diamond cubic Si in Fd-3m, carbon-antimony pair (C(Si)–Sb(Si)), charge 0, spin 1/2, about C3v symmetry, nucleus: Si with 4 Si at 2.35 to 2.37 Å, 3.49 Å from the atom with the most spin, mean of 3 alike by HSE (remark: the isotropic part lacks core polarization) -> ²⁹Si A-tensor principal component of least magnitude -11.2 MHz, middle principal silicon-29 HFC value by magnitude -12.0 MHz, ²⁹Si A-tensor eigenvalue of greatest magnitude -14.1 MHz